DFT results

HSE06 gives an In dopant on a Pb site (site 1 of 2) in NaIrPb2O6 [R3, rhombohedral] (1 out of 6) (remark: doubtful: it includes the strain energy of another functional's geometry) a substitution energy of -1.4 eV.